Computed values

[PET-OMAD-S (machine-learned potential)] Pb₂Nb₃Ta₃ in R32: shear modulus (Hill average) = 39.83 GPa, Young's modulus (Hill average) = 110.3 GPa, elastic constant C11 = 210.6 GPa, elastic constant C12 = 126.7 GPa, elastic constant C13 = 142.2 GPa, elastic constant C33 = 191.2 GPa